GeBi2Te4 on HfNI by HSE06 with r2SCAN's spin-orbit shift -> calculated band gap of HfNI 1.37 eV
LaOI/WTeS van der Waals heterostructure by r2SCAN+rVV10 with HSE06 band edges -> ΔEc (LaOI relative to WTeS) 1.88 eV